First-principles data

KFeO2 (potassium monoferrite) [Immm, #71] | r²SCAN+U | net magnetic moment μ 0.00 μ_B/atom
LiMn5Ge2 [I-42d, #122] | DFT-PBE | maximum local moment m_max 2.81 μ_B | spontaneous magnetization 0.24 T | abs(P(E_F)) 100 %
CsBaBi [P-62m] | r²SCAN+rVV10 | calculated density 5.47 g/cm^3 | E_coh 2.70 eV per atom
AgCN (silver(I) cyanide) [R3m, #160] | r²SCAN, of the electrons alone, at long wavelengths | refractive index n 1.829 | birefringence δ 0.384; vs measured: refractive index = 1.94 (trigonal, at 589 nm, along c)
K2NbVCl6 [C2/m, #12] | r²SCAN+U+rVV10 | average volume per atom 24.9 Å³/atom
LiV2Cl6 [Pnnm, #58] | DFT-r2SCAN | average volume per atom 20.4 Å³/atom
MnFeO3 [Cc, #9] | r²SCAN+U | maximum altermagnetic splitting ΔE_max 0.23 eV | average altermagnetic (AM) splitting of opposite-spin bands 0.063 eV | E(lowest non-altermagnetic order) − E(lowest altermagnetic order) 7.0 meV per magnetic atom
BaCaSb [Pnma, #62] | r²SCAN+rVV10 | calculated density 4.53 g/cm^3 | energy above the lowest-energy combination of other phases 77 meV atom⁻¹ | E_coh 3.49 eV per atom | density of states at the Fermi energy 0.50 per eV per atom
SbONCl8 [P1, #1] | r²SCAN+D4 | heat of formation -0.55 eV per atom
TlFeO3 [P63/mmc] | r²SCAN+rVV10 | calculated density 8.26 g/cm^3 | energy above the lowest-energy combination of other phases 29 meV atom⁻¹ | E_coh 4.43 eV per atom
SbSICl8 [C2/m, #12] | r²SCAN+D4 | theoretical smallest valence-to-conduction band separation at the same k-point 1.57 eV
ZrTiH4 [P4/mmm] | DFT-r2SCAN | net magnetic moment μ 0.00 μ_B/atom